Calculated properties

HISS run on MnPt6Ni5(001) surface in #10, slab thickness = 6.5 Å finished: computed VBM–CBM gap = 0.00 eV
hybrid DFT (HSE06) run on FrPbSb(110) surface in #12, slab thickness = 8.6 Å (remark: doubtful: it includes the strain energy of another functional's geometry) finished: surface energy = 0.24 J/m^2